Computed values

Task: estimate the RPBE on r²SCAN geometries result for substitutional Ge on the Ta site in amorphous Ta$_{39}$Al$_{14}$N$_{47}$ (averaged over sites) (remark: not checked against measurements; a learned potential made the glass; sites were chosen for an easy hop of the host's atom).
Answer: solute–vacancy binding energy for an adjacent Ta vacancy (positive = attraction) -0.55 eV, migration energy for exchange with a neighbouring Ta vacancy 0.45 eV and vacancy-hop activation energy relative to Ta self-diffusion (migration barrier difference minus binding energy) -0.27 eV

Q: What does RPBE on r²SCAN geometries give for substitutional Pt on the Ta site in amorphous Ta$_{4}$N$_{5}$ (averaged over sites) (remark: not checked against measurements; a learned potential made the glass; some hops differ from the host atom's; only 1 site gave a value; sites were chosen for an easy hop of the host's atom)?
A: The solute–vacancy binding energy for an adjacent Ta vacancy (positive = attraction) is 0.37 eV and the vacancy-hop activation energy relative to Ta self-diffusion (migration barrier difference minus binding energy) is 0.81 eV.

Task: estimate the DFT-r2SCAN result for substitutional Re on the Ta site in amorphous Ni$_{50}$Ta$_{50}$ (averaged over sites) (remark: not checked against measurements; a learned potential made the glass; only 2 sites gave a value; sites were chosen for an easy hop of the host's atom).
Answer: solute–vacancy binding energy for an adjacent Ta vacancy (positive = attraction) -0.57 eV and migration energy for exchange with a neighbouring Ta vacancy 0.85 eV

Q: What does RPBE on r²SCAN geometries give for substitutional Sb on the Ta site in amorphous Ir$_{45}$Ta$_{55}$ (averaged over sites) (remark: not checked against measurements; a learned potential made the glass; only 2 sites gave a value; sites were chosen for an easy hop of the host's atom)?
A: The solute–vacancy binding energy for an adjacent Ta vacancy (positive = attraction) is 0.45 eV and the migration energy for exchange with a neighbouring Ta vacancy is 0.08 eV.